DFT results

We ran LDA on r2SCAN+rVV10 geometries on a slab model of the tetragonal HfO2 (101) surface (P42/nmc, free-standing, 6 cation layers) (indexed on a 3.6 × 3.6 × 5.2 Å cell, with 2 H2O taken up on each face, doped with 1 Si for Hf per 45 Å² cell, dopants in the second cation layer at the face with the lower vacuum level before doping) (remark: not checked against measurements; sensitive to the arrangement of H) and found that its vacuum-level step of the doped film minus that of the undoped film (each as the originally higher-level face minus the other) is 0.64 eV. We ran r2SCAN+rVV10 on a free-standing ZrO2 slab (parent phase: polar orthorhombic Pca21, orientation: (001), cation layers: 6) (1×2 slab, polar c axis, OH⁻ and H⁺ adsorbed on the positive and negative faces respectively (2 each), 1 Mg-for-Zr substitution and 1 O vacancy, counts per 53 Å² cell, dopants mid-slab) (remark: not checked against measurements; the doped film is only metastable; includes a rearrangement of a face; sensitive to the arrangement of H; its sign can depend on which middle layer the dopants took) and found that its change in the vacuum level difference across the slab relative to the undoped slab (positively polarised face minus negatively polarised face) is -1.38 eV. We ran r2SCAN on r2SCAN+rVV10 geometries on a free-standing HfO2 slab (parent phase: polar orthorhombic Pca21, orientation: (001), cation layers: 6) (c-axis polarization, 1×2 cell (52 Å²) containing 1 O vacancy and 2 Sm in place of Hf, the dopants in the outermost cation plane on the P− side, with 2 OH⁻ adsorbed on P+ and 2 H⁺ on P−) (remark: not checked against measurements; sensitive to the arrangement of H) and found that its change in the vacuum level difference across the slab relative to the undoped slab (positively polarised face minus negatively polarised face) is -0.78 eV. We ran PBEsol on r2SCAN+rVV10 geometries on a free-standing wurtzite (P6_3mc) ZnO(0001) slab with 7 cation layers (2×2 supercell, 2 × (OH⁻ on the +P face, H⁺ on the −P face), 1 Ca_Zn per 36 Å² cell in the outermost −P cation layer) (remark: not checked against measurements; sensitive to the arrangement of H) and found that its change in the vacuum level difference across the slab relative to the undoped slab (positively polarised face minus negatively polarised face) is 0.04 eV. We ran r2SCAN+rVV10 on a free-standing (001) slab of monoclinic (P21/c) Hf0.5Zr0.5O2 with 6 cation layers (2×1 lateral cell, Hf and Zr alternating plane by plane, bare surfaces, 2 Lu on Hf sites and 1 O vacancy per 53 Å² cell, dopants in the middle layers) (remark: not checked against measurements; its sign can depend on which middle layer the dopants took) and found that its vacuum-level step of the doped film minus that of the undoped film (each as the originally higher-level face minus the other) is 0.16 eV. We ran r2SCAN+rVV10 on a free-standing (001) film of 6 cation layers cut from polar orthorhombic (Pca21) Hf0.5Zr0.5O2 (polar axis c, Hf and Zr in alternate planes, 1×2 cell, with 2 × (OH⁻ added on the positive face and H⁺ added on the negative face), doped with 1 Ca for Hf and 1 O vacancy per 53 Å² cell, dopants in the outermost cation layer at the polarization's positive face) (remark: not checked against measurements; includes a lasting rearrangement of the host; sensitive to the arrangement of H) and found that its change in the vacuum level difference across the slab relative to the undoped slab (positively polarised face minus negatively polarised face) is 0.83 eV. We ran PBEsol on r2SCAN+rVV10 geometries on a free-standing ZrO2 slab (parent phase: polar orthorhombic Pca21, orientation: (001), cation layers: 6) (c-axis polarization, 1×2 cell (53 Å²) containing 1 O vacancy and 2 Lu in place of Zr, the dopants in the outermost cation plane on the P− side, with 2 OH⁻ adsorbed on P+ and 2 H⁺ on P−) (remark: not checked against measurements; sensitive to the arrangement of H) and found that its change in the vacuum level difference across the slab relative to the undoped slab (positively polarised face minus negatively polarised face) is -0.76 eV. When a free-standing (001) film of 6 cation layers cut from polar orthorhombic (Pca21) ZrO2 (polar axis c, 1×2 cell, with 2 × (OH⁻ added on the positive face and H⁺ added on the negative face), doped with 1 La for Zr and 1 F for O per 53 Å² cell, dopants in the outermost cation layer at the polarization's negative face) is calculated with PBEsol on r2SCAN+rVV10 geometries (remark: not checked against measurements; sensitive to the arrangement of H), the change in the vacuum level difference across the slab relative to the undoped slab (positively polarised face minus negatively polarised face) is -0.13 eV. When a free-standing HfO2 slab (parent phase: polar orthorhombic Pca21, orientation: (001), cation layers: 6) (1×2 slab, polar c axis, OH⁻ and H⁺ adsorbed on the positive and negative faces respectively (2 each), 1 Mg-for-Hf substitution and 1 O vacancy, counts per 52 Å² cell, dopants mid-slab) is calculated with LDA on r2SCAN+rVV10 geometries (remark: not checked against measurements; the doped film is only metastable; includes a lasting rearrangement of the host; includes a rearrangement of a face; sensitive to the arrangement of H; its sign can depend on which middle layer the dopants took), the change in the vacuum level difference across the slab relative to the undoped slab (positively polarised face minus negatively polarised face) is -1.27 eV. We ran PBEsol on r2SCAN+rVV10 geometries on a free-standing (001) film of 6 cation layers cut from monoclinic (P21/c) Hf0.5Zr0.5O2 (Hf and Zr in alternate planes, 2×1 cell, bare, doped with 1 Y for Hf and 1 interstitial H per 53 Å² cell, dopants in the middle layers) (remark: not checked against measurements; its sign can depend on which middle layer the dopants took) and found that its vacuum-level step of the doped film minus that of the undoped film (each as the originally higher-level face minus the other) is -0.26 eV. When a free-standing wurtzite (P6_3mc) AlN(0001) slab with 7 cation layers (2×2 lateral cell, 3 adsorbed OH⁻ on the positive polar face and 3 H⁺ on the negative one, 1 Sc on Al sites per 33 Å² in the first cation layer of the positive face) is calculated with r2SCAN on r2SCAN+rVV10 geometries (remark: not checked against measurements; includes a lasting rearrangement of the host; sensitive to the arrangement of H), the change in the vacuum level difference across the slab relative to the undoped slab (positively polarised face minus negatively polarised face) is 0.05 eV. We ran r2SCAN on r2SCAN+rVV10 geometries on a free-standing (-111) slab of monoclinic (P21/c) HfO2 with 6 cation layers (2 H2O adsorbed per face, 2 Al for Hf and 1 O vacancy per 44 Å² cell, dopants in the second cation layer) (remark: not checked against measurements; sensitive to the arrangement of H) and found that its change in vacuum-level offset upon doping (face nearer the dopants minus far face) is -0.39 eV.